* Ti2Te in C2/m: DFT-r2SCAN rigidity modulus 44.1 GPa, modulus of elasticity 109 GPa, Poisson's ratio (μ) 0.24, theoretical density 5.97 g cm⁻³, incompressibility K 69.5 GPa, universal anisotropy index A^U 0.61
* Ag6Br12In in R-3: r2SCAN+rVV10 rigidity modulus 8.8 GPa, modulus of elasticity 23.9 GPa, Poisson's ratio (μ) 0.36, theoretical density 5.46 g cm⁻³, incompressibility K 26.6 GPa, universal anisotropy index A^U 0.89